DFT results

[HSE06-D3(BJ)//r2SCAN+rVV10] a-HfO2 with 6.7 F/nm², reaction Hf* + 4 F* + 4 CH4(g) → Hf vacancy + Hf(CH3)4(g) + 4 HF(g) at a top Hf atom (originally bonded to 5 F and 1 O), 1.19 nm² surface cell (remark: r2SCAN+rVV10 missed its lab check on which materials etch; one patch of a glass that a learned potential made; the surface is metastable, as it has a lower form): overall reaction energy per atom removed = 13.33 eV
[PBEsol + Landauer transport] fcc iridium (111) junction with a 3-atomic-plane N-terminated rock-salt TiN(111) liner, layers given from bottom to top, coincidence supercell of 16:13:16 surface cells, strain ≤ 0.5%, close-packed directions rotated by 14° then 14° from one crystal to the next, both leads in the same orientation (remark: the same calculation in r2SCAN missed its lab check on sharp joins of pure metals; an idealized interface): specific resistance = 2.28 fΩ m², mean electron reflection probability = 81.2 %, Landauer conductance per area = 0.3567 ×10¹⁵ S/m²
[r2SCAN ΔSCF on HSE06 geometries] SiO2/Si0.75Ge0.25(110) strained to Si, Si atom (bonded to 1 H at 1.65 Å, 3 Si at 2.33 to 2.34 Å and 1 Ge at 2.56 Å; bonded to the added H; 8.5 Å into the Si0.75Ge0.25 from the interface) at interstitial H (charge -1; 8.5 Å into the Si0.75Ge0.25 from the interface) in a stack (remark: atoms' shifts narrowly missed their lab check; one small model of the interface; the frozen core made Si's shifts 12% too large in test molecules): core-level Si 2p binding-energy shift (relative to the mean line inside the Si0.75Ge0.25 without the defect) = -0.46 eV
[harmonic transition-state theory on r2SCAN+rVV10//rev-vdW-DF2] decomposition of adsorbed SiBrI to adsorbed SiBr and adsorbed I on silicon-terminated HfSi(210) (indexed with b < c < a) (remark: the same calculation in rev-vdW-DF2 missed its lab check on barriers): log10 of the forward rate constant in s⁻¹ (200 °C) = 10.7, log10 of the forward rate constant in s⁻¹ (300 °C) = 11.0, log10 of the forward rate constant in s⁻¹ (400 °C) = 11.3, log10 of the backward rate constant in s⁻¹ (300 °C, per site at unit coverages) = 10.0
[RPBE-D3//r2SCAN+rVV10] SiH2(NEt2)2 adsorbed on a free sheet of graphene, coverage 0.77 per nm², intact (remark: not checked against measurements): adsorption energy (negative if bound) = -0.64 eV
[DFT (r2SCAN)] N_O in amorphous In-Ga-Zn-O (In:Ga:Zn = 1:1:4), O site, d(O–Zn) = 1.91, 1.95, 1.96 Å and d(O–In) = 2.18 Å in the defect-free cell (remark: a learned potential made the glass; not checked against measurements, and a related check on crystals missed; the RPA puts such levels lower in energy; one site in one model; in a larger cell the conduction band may take its electrons): transition level below conduction band (+1/-1) = 0.58 eV
[HSE06 ΔSCF on r2SCAN+rVV10 geometries] α-cristobalite SiO2(101) with 4.9 single silanols per nm², surface O atom (bonded to H and Si, and to Hf of the adsorbate; 0.2 Å below the adsorbate-free surface's top heavy atom) beside the adsorbed product of the step Ga-O-H* + HfCl4 → Ga-O-HfCl3* + HCl (earlier: GaMe3 binds at O-H and loses Me as CH4, then H2O replaces the grafted group's Me with OH, releasing CH4 (twice)), coverage 0.61 per nm² (remark: its lab check passed, but had no case like this; the product may have lower forms): core-level O 1s binding energy (from the vacuum level of the adsorbate-free surface, calibrated to one measured line) = 539.03 eV, core-level O 1s binding-energy shift (relative to the substrate's own line) = 1.08 eV
[DFT (r2SCAN)] amorphous phase of InGaZnO4 (270 K/ps quench), O atom (bonded to 1 Ga and 2 Zn; 3.54 Å from the defect) at interstitial H (charge -1; as a hydroxyl; nearest metals Zn at 2.4 Å, Zn at 2.4 Å, In at 2.5 Å, Ga at 2.6 Å and In at 2.6 Å) (remark: such values missed their lab check; a learned potential made the glass; metals trap two of the electrons, and in HSE06 such forms are almost never as stable as charge +1; the sign means little, as η is near 1): quadrupole coupling C_Q of ¹⁷O = 4.52 MHz, field-gradient asymmetry η = 0.93
[r2SCAN molecular dynamics] (2×1)-reconstructed silicon (100) surface with one bromine atom bonded to each dimer atom, one impact of a neutral 50 eV Ar atom, incident along the normal, on a line that passes 0.53 Å from Si 2.5 Å below the top and 1.39 Å from Si 3.8 Å below the top, slab at 0 K, at the moment of the greatest force on the projectile (remark: the slab is thin for this impact; one trajectory, not a mean): depth of the projectile (below the host's highest atom, negative above it) = 1.28 Å
[ωB97X-D3(BJ)] gaseous WOCl2⁻, doublet, anion of: dichlorooxotungsten: Hirshfeld charge on the W atom = 0.05 e, Hirshfeld charge on the O atom = -0.40 e, Hirshfeld charge on each Cl atom = -0.32 e, Hirshfeld spin population on the W atom = 0.89, Hirshfeld spin population on the O atom = -0.02, Hirshfeld spin population on each Cl atom = 0.07
[LAK with a full core hole on r2SCAN geometries] amorphous mixed oxide of indium, gallium and zinc in the atomic proportions 5:1:3, O atom (neighbours Ga at 1.85 Å (which has 4 O), Zn at 1.97 Å (4 O), In at 2.11 Å (5 O), Zn at 2.46 Å (3 O); 3.19 Å from the defect) at an O vacancy (charge 0; the missing O was bonded to 2 In and 2 Zn; nearest metals Zn at 1.7 Å, Zn at 1.8 Å, In at 2.4 Å, In at 2.7 Å and Zn at 2.7 Å), spectrum broadened by 1 eV, photon energies calibrated using the experimental ZnO peak (remark: such values missed their lab check; a learned potential made the glass): onset of the O K-edge absorption (where the cross-section reaches 0.25 Mb) = 531.74 eV, centroid of the O K-edge absorption (over 528 to 548 eV) = 538.34 eV, peak energy of the O K-edge absorption (the only peak) = 534.8 eV
[transition-state theory on ωB97M-V//PBE0-D3(BJ)] gas-phase reaction Hf(OMe)3(OiPr) → HfH(OMe)3 + Me2CO (remark: not checked against measurements; the saddle lies below the separated products): log10 of the high-pressure rate constant in s⁻¹ (200 °C) = -7.0, log10 of the high-pressure rate constant in s⁻¹ (300 °C) = -3.4, log10 of the high-pressure rate constant in s⁻¹ (400 °C) = -0.9